Calculated properties

Q: What does DFT-r2SCAN give for an O atom (bonded to 3 Ga; 2.65 Å from the defect) (the higher in coupling of 2 such) at interstitial H (charge -1; as H on metal; nearest metals Ga at 1.6 Å, Ga at 2.8 Å, Ga at 2.9 Å, Ga at 3.0 Å and Ga at 3.2 Å) in amorphous-phase Ga2O3 (remark: such values missed their lab check; a learned potential made the glass; usually not the lowest form at this charge)?
A: The quadrupole coupling C_Q of ¹⁷O is 6.34 MHz and the field-gradient asymmetry η is 0.18.

Q: What does HSE06-D3(BJ) on r2SCAN+rVV10 geometries give for 3-layer MoSe2 with AbA BaB AbA stacking (site order: bottom to top, uppercase = anion) (remark: not checked against measurements)?
A: The electrostatic potential step (vacuum above minus below) is 0.0 mV and the out-of-plane 2D polarization (positive upward) is 0.000 pC/m.

Q: What does LDA on r2SCAN+rVV10 geometries give for a short-circuited Ru(0001)/Hf0.5Zr0.5O2(111)/Ru(0001) capacitor with a polar Pca2_1 film (thickness: 6 cation planes, alloy: ordered, electrodes: hcp Ru strained to the film, model: abrupt single-domain, P reference: cubic fluorite, top interface: +1/4 O per outermost cation, P direction: bottom to top) (remark: not checked against measurements)?
A: The out-of-plane electric field in the film (negative if it opposes the polarization) is 0.9 MV/cm.

Q: What does r2SCAN+rVV10 give for the reaction Si-CH3 + NH3 → Si-NH2 + CH4 of one molecule with one Si-CH3 bond in organosilica glass (SiCOH) with equimolar CH3 and Si (model composition Si22C22O33H66) (one typical bond, r = 1.84 Å, θ(Si–C–X) = 109°/111°/113°, nearest neighbors of attacked Si: 3 O and 1 C, of leaving C: 3 H and 1 Si) (remark: the glass is a bond-switching model; other bonds change too)?
A: The zero-point correction to the energy of the molecule beside the bond before it reacts (relative to the free gas and the empty glass) is 0.16 eV.

Task: estimate the r2SCAN+rVV10 result for PH3 adsorbed on bare α-quartz SiO2(0001), closed by siloxane bridges (coverage 0.70 per nm², intact).
Answer: deformation energy of the surface 0.00 eV, deformation energy of the adsorbate 0.00 eV, interaction energy of the deformed adsorbate and surface -0.16 eV, nonlocal dispersion term of the adsorption energy -0.11 eV, zero-point energy change on adsorption 0.03 eV and highest harmonic wavenumber of the adsorbate 2414 cm-1

Task: estimate the r2SCAN+rVV10 result for tetragonal (P42/nmc) ZrO2 with In on 6.25% of the cation sites and compensating vacancies on 1.56% of the O sites (clamped to the polar phase's (111) plane at -2% biaxial strain, in its own lowest orientation, one quasi-random Zr30In2O63 cell).
Answer: mean Born effective charge of In 3.65 e, mean Born effective charge of Zr 5.39 e and mean Born effective charge of O -2.68 e

Q: What does transition-state theory on HSE06-D3(BJ)//r2SCAN+rVV10 with a CCSD(T) cluster correction give for the reaction H(g) + F* → HF(g) (abstraction by a radical) at a surface C atom on 4H-SiC(000-1) (rest of the surface covered with H) (an adjacent carbon terminated by hydrogen, lateral cell area 0.98 nm²) (remark: r2SCAN+rVV10 missed its lab check on barriers)?
A: The log10 of the rate of crossing the barrier in s⁻¹ (from the gas at 1 Torr, per free site, 1100 °C) is 3.3, the log10 of the rate of crossing the barrier in s⁻¹ (from the gas at 1 Torr, per free site, 1350 °C) is 3.7 and the log10 of the rate of crossing the barrier in s⁻¹ (from the gas at 1 Torr, per free site, 1600 °C) is 4.1.

Q: What does B3LYP-D4/C-PCM with no outer waters give for the [Zr(OH)4(H2O)2] species in an aqueous medium (distorted octahedron, spin multiplicity 1)?
A: The O-H bond length of the most positive H is 0.970 Å, the zero-point energy is 250.1 kJ/mol and the coordination number of Zr is 6.

Task: estimate the HSE06+rVV10 on r2SCAN+rVV10 geometries result for single Rh atom on unsupported graphene with a six-carbon pore, one hexagon in size, whose 6 pore-edge atoms are substituted by O (remark: not checked against measurements).
Answer: barrier to pass through the sheet from where it lands 1.55 eV

Task: estimate the RPBE//rev-vdW-DF2 result for the reaction C2H4* → CH2CH* + H* on Si-terminated NiSi2(111) (remark: not checked against measurements).
Answer: reaction energy (each species adsorbed separately) 0.35 eV

Q: What does DFT (LDA) give for polar orthorhombic (Pca21) HfO2 with Al on 6.25% of the cation sites and Nb on 6.25% of the cation sites (zero stress, single Hf28Al2Nb2O64 SQS, single domain, axis 1 ∥ long axis, axis 3 ∥ P (fluorite reference)) (remark: not checked against measurements)?
A: The elastic constant C44 is 90 GPa, the elastic constant C55 is 90 GPa and the elastic constant C66 is 128 GPa.

Task: estimate the HSE06+rVV10 on r2SCAN+rVV10 geometries result for one Cu atom on free-standing monolayer 1H-WSe2 with a vacancy of one W and three of its Se neighbours (cut from the upper face) (remark: not checked against measurements; leaving the opening costs more).
Answer: barrier to pass through the sheet from where it lands (from above) 0.03 eV